Simulation summary

[r2SCAN+rVV10] Cs2Zr7CI18 (space group R-3): 5p-projected electron count per I site in the occupied bands = 5.3, occupied I 5p band centre relative to the VBM = -3.77 eV